Simulation summary

| formula | case | method | remark | initial-state Ga 1s binding-energy shift (relative to its element's mean in the defect-free film) [eV] | initial-state Ga 1s binding-energy shift (relative to the same atom without the defect) [eV] |
|---|---|---|---|---|---|
| glassy Ga<sub>2</sub>O<sub>3</sub> | Ga atom (bonded to 6 O; 3.93 Å from the defect) at an O vacancy (charge 0; the missing O was bonded to 3 Ga; nearest metals Ga at 1.6 Å, Ga at 1.8 Å, Ga at 2.1 Å, Ga at 3.1 Å and Ga at 3.3 Å) | r2SCAN | not checked against measurements; a learned potential made the glass; with the core hole its sign may differ | -0.47 | -0.12 |
| amorphous In-Ga-Zn oxide (In:Ga:Zn = 1:4:1) | Ga atom (bonded to 4 O; 2.84 Å from the defect) at an O vacancy (charge +2; the missing O was bonded to 2 Ga and 2 Zn; nearest metals Ga at 2.0 Å, Zn at 2.4 Å, Ga at 2.8 Å, Zn at 2.9 Å and Zn at 3.3 Å) | r2SCAN | not checked against measurements; a learned potential made the glass; without the cell's charged background, about 0.2 eV higher per unit of positive charge; with the core hole its sign may differ | 0.47 | 0.14 |
| amorphous indium gallium oxide with an atomic In:Ga ratio of 1:2 | Ga atom (bonded to 5 O; to 4 O without the defect; 2.37 Å from the defect) at an O vacancy (charge +2; the missing O was bonded to 1 In and 2 Ga; nearest metals In at 2.1 Å, Ga at 2.2 Å, Ga at 2.4 Å, Ga at 3.0 Å and Ga at 3.7 Å) | r2SCAN | not checked against measurements; a learned potential made the glass; includes a lasting rearrangement of the glass; without the cell's charged background, about 0.2 eV higher per unit of positive charge; with the core hole its sign may differ | 0.21 | 0.56 |